Simulation summary

formula; case; theory; remark; vertical level above valence band of Si (charge -1 to 0) [eV]; relaxation energy after the vertical transition (charge -1 to 0) [eV]; mass-weighted displacement ΔQ between the charge states (0/-1) [amu^½ Å]
interstitial hydrogen near the Si(001)/SiO2 interface (model 2); 0.1 Å into the Si from interface 2, bonded to 2 Si at charge +1, bonded to 1 Si at charge -1; HSE; "one site in one model; one charge is only metastable; this method missed its lab check"; 0.69; 0.49; 3.2